Calculated properties

With PET-OMat-S+D3(BJ) (machine-learned potential), we obtain for SSe (No. 3) (at 3 GPa) a volume of 21.4 Å³ per atom.